Calculated properties

Cs3H2F (P-3m1), neutral missing Cs atom (V_Cs) (next to 3 F and 3 H), 24 atoms/cell by r²SCAN => total magnetization of the cell 1 Bohr magnetons, largest local spin magnetic moment μ_spin 0.184 Bohr magnetons
SrPt2Zn4 (P4_2/mnm) by GAM => DOS near EF (about ±0.4 eV) 0.302 states/eV per atom
rhombohedral graphite (C), substitutional Cl atom (Cl_C), 1 in every 64 substituted by HSE (remark: doubtful: it includes the strain energy of another functional's geometry) => substitutional energy 8.87 eV
KNa2Au3AsP (R3m) by GGA-PBEsol => polycrystalline shear modulus in the Voigt-Reuss-Hill approximation 15.30 GPa, Hill-averaged Young's modulus 40.17 GPa, highest zone-center phonon frequency of the computed cell 338.2 cm⁻¹, alloy formation enthalpy from the R-3m parent compounds KNa2Au3As2 and KNa2Au3P2 0.398 meV atom⁻¹, νH 0.313, longitudinal sound speed in the polycrystalline material 2.824 km s⁻¹
Mn2Fe (C2/c) by DFT-LDA (remark: doubtful: it includes the strain energy of another functional's geometry) => ΔEf -0.12 eV atom⁻¹
Ti5Mo3N4 (Pmm2), neutral missing N atom (V_N) (next to 5 Mo and 1 Ti), 24 atoms/cell by GAM => DOS near EF (about ±0.4 eV) 0.673 states/eV per atom
Ba3Cu6SiGe2 (C2/m) by GGA-PBEsol => volume 21.1 Å³ per atom
Zr2NbRh (P4/mmm), Ir atom occupying a Rh lattice site (Ir_Rh), 1 in every 8 substituted by GGA-PBEsol => DOS near EF (about ±0.4 eV) 0.972 states/eV per atom
CoO8Cl2 (R-3) by HISS => net magnetization 0.27 μB per atom
CuC4N2H4Cl2 (C2/m), sheet, 3 layers by HISS => electron affinity (EA) 3.81 eV
(101) Hf4CuZn surface (P4/mcc), film thickness 7.9 Å by BEEF-vdW => DOS near EF (about ±0.2 eV) 1.092 states/eV per atom
CrSiTe3 (R-3), B atom occupying a Si lattice site (B_Si), 1 in every 6 substituted by DFT-LDA (remark: doubtful: the moment doesn't fit the electron count, so bands are partly filled on this k-mesh) => theoretical energy gap between occupied and unoccupied states 0.000 eV
Y3WO7 (C2221), Se substituting for O (site 2 of 5), 1 in 28 by r²SCAN => DOS near EF (about ±0.4 eV) 0.028 states/eV per atom
TiGaAl (I4_1/amd), neutral antisite Ti on the Al sublattice (Ti_Al), 24 atoms/cell by GGA-PBEsol => DOS near EF (about ±0.4 eV) 0.562 states/eV per atom
LaFeCoB2 (I-4m2), neutral missing B atom (V_B), 25 atoms/cell by r²SCAN+rVV10 => DOS near EF (about ±0.4 eV) 0.568 states/eV per atom, DOS spin polarization near EF -24.66 %, total magnetization of the cell 5.301 Bohr magnetons, largest local spin magnetic moment μ_spin 2.305 Bohr magnetons
(100) Co2Ge surface (Pnma), film thickness 4.9 Å by HSE => DOS near EF (about ±0.2 eV) 0.163 states/eV per atom, largest local spin magnetic moment μ_spin 2.122 Bohr magnetons